According to GGA-PBE, GaInN2 (space group Cm) (remark: doubtful) has a harmonic average of the effective mass of holes over crystal directions of 0.702 m_0.
At the GGA-PBE level, LaLu2AlO6 (space group P3m1) shows a formation energy per atom of -3.16 eV atom⁻¹.
According to PBE0@PBE, K2O6BrCl (space group Cm) has a calculated E_gap of 6.12 eV.
According to GGA-PBE, CaMgH4 (space group P2_1/m) (-2.25% biaxial strain in the (010) plane) has a first-shell Mg bond distance (max.) of 2.120 angstrom and an out-of-plane strain normal to (010) of 1.376 %.